Computed values

Formula & Method & Remark & Result \\
\hline
K adsorbed on free-standing single-layer GaS & HSE06 & such sites, shapes and spins missed their lab check & height of the K atom above the outermost atomic plane (q = 0) 2.42 Å; Bader charge of the K atom in charge state 0 0.90 e; N_↑ − N_↓ (q = -1) 0.0 μB; K–S bond length to the nearest neighbor (q = -1) 2.98 Å; height of the K atom above the outermost atomic plane (q = -1) 2.18 Å; Bader charge of the K atom in charge state -1 0.88 e \\
K_ad on free-standing ML 2H-MoSe2 & HSE06 & such sites, shapes and spins missed their lab check & height of the K atom above the outermost atomic plane (q = 0) 2.58 Å; Bader charge of the K atom in charge state 0 0.89 e \\